At the r2SCAN molecular dynamics level, one impact of a neutral 25 eV Ar atom on single-layer WS2 (incident along the normal, aimed at a point 0.1 Å from the middle of the widest gap between the top atoms, on a line that passes 1.73 Å from S at the top and 1.87 Å from S at the top, slab at 0 K, depths below the host's highest atom, negative above it) (remark: one trajectory, not a mean) shows a kinetic energy of the projectile (at 1.2 fs) of 25.02 eV, a kinetic energy of the projectile (at 7.1 fs) of 24.85 eV, a kinetic energy of the projectile (at 13.1 fs) of 23.78 eV, a kinetic energy of the projectile (at 19.3 fs) of 19.95 eV, a kinetic energy of the projectile (at 26.5 fs) of 12.07 eV and a kinetic energy of the projectile (at 39.7 fs) of 3.14 eV. According to r2SCAN molecular dynamics, one impact of a neutral 25 eV Br atom on Si3N4 (amorphous, with F and NH, rearranged) (incident along the normal, on a line that passes 1.77 Å from H 0.7 Å above the top and 1.30 Å from N at the top, slab at 0 K, depths below the host's highest atom, negative above it) (remark: one trajectory, not a mean; a learned potential made the glass) has a kinetic energy of the projectile (at 1.2 fs) of 25.15 eV, a kinetic energy of the projectile (at 9.2 fs) of 25.30 eV, a kinetic energy of the projectile (at 17.3 fs) of 25.20 eV, a kinetic energy of the projectile (at 25.4 fs) of 23.29 eV, a kinetic energy of the projectile (at 35.1 fs) of 17.85 eV and a kinetic energy of the projectile (at 46 fs) of 9.29 eV. According to r2SCAN molecular dynamics, one impact of a neutral 5 eV O atom on bare TiN(100) (incident along the normal, aimed at a point 0.1 Å from the highest Ti atom, on a line that passes 0.10 Å from Ti 0.2 Å below the top and 0.10 Å from N 2.2 Å below the top, slab at 0 K, at the moment of the greatest force on the projectile) (remark: the total energy wasn't well conserved; one trajectory, not a mean) has a kinetic energy of the projectile of 0.02 eV. According to r2SCAN molecular dynamics, one impact of a neutral 50 eV Ar atom on Mo(110)-(2×1)-O, 0.5 ML O in threefold hollow sites (incident along the normal, on a line that passes 0.97 Å from Mo 0.1 Å below the top and 1.70 Å from Mo at the top, slab at 0 K, depths below the host's highest atom, negative above it) (remark: one trajectory, not a mean) has a kinetic energy of the projectile (at 0.8 fs) of 50.04 eV, a kinetic energy of the projectile (at 5 fs) of 50.00 eV, a kinetic energy of the projectile (at 9.2 fs) of 49.73 eV, a kinetic energy of the projectile (at 13.4 fs) of 48.44 eV, a kinetic energy of the projectile (at 17.8 fs) of 41.01 eV and a kinetic energy of the projectile (at 21.8 fs) of 22.59 eV. At the r2SCAN molecular dynamics level, one impact of a neutral 15 eV Ar atom on adsorbate-free amorphous Al2O3 (incident along the normal, aimed at a point 0.1 Å from the highest Al atom, on a line that passes 0.10 Å from Al 0.5 Å below the top and 1.69 Å from O at the top, slab at 0 K, depths below the host's highest atom, negative above it) (remark: the total energy wasn't well conserved; one trajectory, not a mean; a learned potential made the glass) shows a kinetic energy of the projectile (at 69.5 fs) of 1.24 eV, a kinetic energy of the projectile (at 95.3 fs) of 1.26 eV and a kinetic energy of the projectile (at 121.6 fs) of 1.25 eV.